compound; symmetry; case; functional; remark; formation energy [eV]
ordered NiSe1.5S0.5; -; neutral Ni_Se (site 3 of 3) in a sheet, 36-atom supercell, referenced to the pure elements; rMS-RPBEl; doubtful: it includes the strain energy of another functional's geometry; 1.62
WTi2Ge2; No. 127; neutral N_i, 30-atom supercell, referenced to the pure elements; PET-MAD-S 1.6 (machine-learned potential); -; -1.41
CoPdNi5; I4mm; neutral Pd-on-Ni antisite (site 5 of 5), 35-atom cell, from the pure elements; r2SCAN; -; 0.14
ordered Cd0.25Hg0.5Zn0.25Te; No. 1; neutral Te_i, 32-atom supercell, referenced to the pure elements; r2SCAN; -; 1.52
PdNbGe; No. 189; neutral Nb_Ge (next to 3 Nb and 6 Pd), 27-atom supercell, referenced to the pure elements; LDA; doubtful: it includes the strain energy of another functional's geometry; 2.24
Sn2TaSSe5; No. 8; neutral v_Se (site 3 of 5), 27-atom supercell, referenced to the pure elements; r²SCAN+rVV10; doubtful: it includes the strain energy of another functional's geometry; 1.62
MgSe2; No. 58; neutral v_Mg, 24-atom host supercell, Se-rich regime; r2SCAN; -; 1.71
Zn2AgSr3Ba3; No. 157; neutral Sr_Ba, 27-atom supercell, referenced to the pure elements; HSE06; doubtful: it includes the strain energy of another functional's geometry; -0.10
Zn5CdS5Se; No. 146; neutral Cu_i, 24-atom supercell, referenced to the pure elements; HSE06; doubtful: it includes the strain energy of another functional's geometry; 2.90
SnSi6; No. 12; neutral v_Si (site 3 of 6), 42-atom host supercell, Sn-rich regime; r2SCAN; -; 2.32
ordered In0.75Ga0.25Te0.125Se0.875; -; neutral Te_Ga (next to 1 In, 1 Se and 2 Te) in a sheet, 32-atom supercell, referenced to the pure elements; SevenNet-l3i5 (machine-learned potential); -; 1.44
AlWNbC; No. 164; neutral Al_C (next to 6 W), 32-atom supercell, referenced to the pure elements; r2SCAN; -; 4.51
ordered Sn0.0625Ge0.0625Si0.875; No. 8; neutral Cu_i, 48-atom supercell, referenced to the pure elements; r2SCAN; -; 1.57
ZnCo4Sc; No. 216; neutral Co_Zn, 24-atom supercell, referenced to the pure elements; HSE06; doubtful: it includes the strain energy of another functional's geometry; 0.09
Bi2Sb4SeTe8; No. 156; neutral Bi_Sb (site 2 of 4), 45-atom supercell, referenced to the pure elements; MACE-MPA-0+D3(BJ) (machine-learned potential); -; -0.31
Ag7Pt; No. 225; neutral v_Ag (next to 10 Ag and 2 Pt), 32-atom host supercell, Pt-rich regime; HSE06; doubtful: it includes the strain energy of another functional's geometry; 0.94
Zr3AgZn2; P4/mmm; neutral Zn vacancy, 24-atom cell, from the pure elements; r2SCAN; -; 1.89
VTa2TiSi8; No. 5; neutral Va_Si (next to 2 Si, 4 Ta and 2 V), 36-atom supercell, referenced to the pure elements; PBEsol; -; -0.47
Cu7Ge; No. 225; neutral Ge_Cu (next to 12 Cu), 32-atom host supercell, Ge-rich regime; r²SCAN+SOC; doubtful; 0.23
Y2CrPt3Si4; P-4m2; neutral Pt vacancy (5-fold site), 30-atom cell, from the pure elements; MS-B86bl; doubtful: it includes the strain energy of another functional's geometry; 3.09
Pt2SnTiSe8; No. 156; neutral Sn_Pt (site 1 of 2), 36-atom supercell, referenced to the pure elements; HSE06+D3(BJ); doubtful: it includes the strain energy of another functional's geometry; -0.24
GaPt2SrGe; No. 129; neutral v_Sr, 30-atom supercell, referenced to the pure elements; HSE06; doubtful: it includes the strain energy of another functional's geometry; 3.48
K2Te5; No. 12; neutral v_K, 28-atom host supercell, K-rich regime; LDA; doubtful: it includes the strain energy of another functional's geometry; 2.64
In3N2P; No. 1; neutral N_i, 24-atom supercell, referenced to the pure elements; HSE06; -; 2.43